Simulation summary

Formula & Symmetry & Case & Functional & Remark & Result \\
\hline
Au$_4$Ag$_3$Cd$_2$ & C2/m & - & LDA (VWN) & doubtful & density of electronic states g(E) within roughly 0.4 eV on either side of the Fermi level 0.263 states/eV per atom \\
ZrTiSi$_4$(110) surface & Pmma & d$_{slab}$ = 7.6 Å & TM & doubtful: it includes the strain energy of another functional's geometry & surface energy per unit area 1.99 J m-2 \\
Nb$_5$W$_4$ & I4/mmm & Zr$_{Nb}$ (8-fold site), site fraction 1/15 & AM05 & doubtful: it includes the strain energy of another functional's geometry & substitution energy 0.48 eV \\
L21 TiCu$_2$Al(110) surface & - & d$_{slab}$ = 8.4 Å & DFT-HSE06 & - & density of electronic states g(E) within roughly 0.2 eV on either side of the Fermi level 0.422 states/eV per atom \\